Calculations on the recoil ejection of Zn from the surface of unterminated amorphous InGaZnO4 (1.16 nm² slab at 0 K, Zn launched along the outward normal from 1.55 Å below the top atom, 3 bonds to substrate O) with r2SCAN molecular dynamics (remark: not checked against measurements; a learned potential made the glass) yield a residual outward E_k of escaped Zn (est., E_recoil = 11.84 eV) of 1.18 eV and a residual outward E_k of escaped Zn (est., E_recoil = 12.58 eV) of 2.42 eV.